First-principles data

| Crystal | Symmetry | Functional | Result |
|---|---|---|---|
| IrTa | Pmma, #51 | r²SCAN | Ta 5d projected DOS at the Fermi level (states/eV per Ta atom) 0.87; Ir 5d projected DOS at the Fermi level (states/eV per Ir atom) 0.37 |
| AuScGe | P6̄m2, #187 | r²SCAN | Sc 3d projected DOS at the Fermi level (states/eV per Sc atom) 0.27; Au 5d projected DOS at the Fermi level (states/eV per Au atom) 0.032; Ge 4s projected DOS at the Fermi level (states/eV per Ge atom) 0.006; Ge 4p projected DOS at the Fermi level (states/eV per Ge atom) 0.066 |
| ZnAg₃ | C2/m, #12 | r²SCAN | Ag 4d projected DOS at the Fermi level (states/eV per Ag atom) 0.037; Zn 3d projected DOS at the Fermi level (states/eV per Zn atom) 0.005 |
| Zn₈Ag₆Mg | R3̄, #148 | r²SCAN | Ag 4d projected DOS at the Fermi level (states/eV per Ag atom) 0.036; Zn 3d projected DOS at the Fermi level (states/eV per Zn atom) 0.005 |
| Al₆Co | Cmcm, #63 | r²SCAN | Co 3d projected DOS at the Fermi level (states/eV per Co atom) 0.80; Al 3p projected DOS at the Fermi level (states/eV per Al atom) 0.20 |
| V₃P₄O₁₄ | P2₁/c, #14 | r2SCAN+U | V 3d projected DOS at the Fermi level (states/eV per V atom) 2.92; P 3p projected DOS at the Fermi level (states/eV per P atom) 0.036; O 2p projected DOS at the Fermi level (states/eV per O atom) 0.078 |
| Ni₃Mg₂Si₅ | Cmc2₁, #36 | r²SCAN | Ni 3d projected DOS at the Fermi level (states/eV per Ni atom) 0.21; Si 3p projected DOS at the Fermi level (states/eV per Si atom) 0.24 |
| Ag₂Mg₁₀Ca | Fmmm, #69 | r²SCAN | Ca 3d projected DOS at the Fermi level (states/eV per Ca atom) 1.26; Ag 4d projected DOS at the Fermi level (states/eV per Ag atom) 0.043 |
| Au₃CaSb | P2₁/c, #14 | r²SCAN | Ca 3d projected DOS at the Fermi level (states/eV per Ca atom) 0.22; Au 5d projected DOS at the Fermi level (states/eV per Au atom) 0.079; Sb 5s projected DOS at the Fermi level (states/eV per Sb atom) 0.028; Sb 5p projected DOS at the Fermi level (states/eV per Sb atom) 0.69 |
| Gd3Sn7 | Cmmm | r²SCAN | Gd 5d projected DOS at the Fermi level (states/eV per Gd atom) 0.45; Gd 4f projected DOS at the Fermi level (states/eV per Gd atom) 0.057; Sn 5s projected DOS at the Fermi level (states/eV per Sn atom) 0.052; Sn 5p projected DOS at the Fermi level (states/eV per Sn atom) 0.28 |
| Hg₂Na | P6/mmm, #191 | r²SCAN | Hg 5d projected DOS at the Fermi level (states/eV per Hg atom) 0.006 |
| Zr₆ZnN₄ | Cmcm, #63 | r²SCAN | Zn 3d projected DOS at the Fermi level (states/eV per Zn atom) 0.024; Zr 4d projected DOS at the Fermi level (states/eV per Zr atom) 0.54; N 2p projected DOS at the Fermi level (states/eV per N atom) 0.072 |
| SrZn2Bi2 | I4/mmm | r2SCAN+rVV10 | Sr 4d projected DOS at the Fermi level (states/eV per Sr atom) 0.16; Zn 3d projected DOS at the Fermi level (states/eV per Zn atom) 0.005; Bi 6s projected DOS at the Fermi level (states/eV per Bi atom) 0.026; Bi 6p projected DOS at the Fermi level (states/eV per Bi atom) 0.34 |
| Ba3AgAu | P-1 | r²SCAN | Ba 5d projected DOS at the Fermi level (states/eV per Ba atom) 1.07; Ag 4d projected DOS at the Fermi level (states/eV per Ag atom) 0.027; Au 5d projected DOS at the Fermi level (states/eV per Au atom) 0.037 |
| Sc₂YP₃ | P3̄m1, #164 | r²SCAN | Y 4d projected DOS at the Fermi level (states/eV per Y atom) 0.11; Sc 3d projected DOS at the Fermi level (states/eV per Sc atom) 0.10; P 3p projected DOS at the Fermi level (states/eV per P atom) 0.081 |
| InPd₂SrGe | P4/nmm, #129 | r²SCAN | Sr 4d projected DOS at the Fermi level (states/eV per Sr atom) 0.52; Pd 4d projected DOS at the Fermi level (states/eV per Pd atom) 0.28; In 5s projected DOS at the Fermi level (states/eV per In atom) 0.056; In 5p projected DOS at the Fermi level (states/eV per In atom) 0.68; Ge 4s projected DOS at the Fermi level (states/eV per Ge atom) 0.049; Ge 4p projected DOS at the Fermi level (states/eV per Ge atom) 0.61 |